According to r2SCAN+rVV10, a LuS(100) [Fm-3m]/TiTe2(0001) [P-3m1] junction has a work of separation of 1.17 J/m², a shortest distance across of 3.00 Å and a contact potential of -2.65 eV.